Simulation summary

When TiWO<sub>4</sub> (Cmmm) is calculated with MACE-MPA-0 (machine-learned potential) (remark: doubtful: it relaxed to a cell whose proportions differ from the given one's by over 8%), the bulk modulus is 190 GPa. When zinc-blende BeO (+0.8% equibiaxial strain in (111)) is calculated with WC, the energy relative to the unstrained cell is 1.417 meV/atom and the mean in-plane stress, positive in tension is 4.241 GPa. We ran GGA-PBE on ordered Mo<sub>0.5</sub>W<sub>0.5</sub>O<sub>3</sub> (P4mm) (uniaxially strained by -3.6% along [110], zero transverse strain) (remark: doubtful: the cells may differ in a second way, such as a distortion that only some of them made, so their differences needn't come from the stated change) and found that its calculated band gap is 0.40 eV. We ran MACE-MPA-0 (machine-learned potential) on SnTiPb<sub>2</sub>O<sub>6</sub> (P4mm) and found that its formation energy is -1.99 eV/atom. We ran EAM (force field) on Co<sub>9</sub>Fe (P-6m2) (pressurized to 1.5 GPa) and found that its volume is 11.1 Å³/atom. When a 2D form of MoSeTe is calculated with HSE06, the calculated smallest direct gap is 1.635 eV. We ran GGA-PBEsol on Sn<sub>2</sub>V (Fddd) (uniaxial strain ∥ [010]: +0.8%) and found that its density of states within about 0.4 eV of the Fermi level is 0.694 states/eV per atom, its energy relative to the unstrained cell is 0.601 meV/atom and its uniaxial stress, positive in tension is 1.174 GPa. When CuInO (Cmme) is calculated with GGA-PBE (remark: doubtful: it relaxed to a cell whose proportions differ from the given one's by over 8%), the formation energy is -0.44 eV/atom.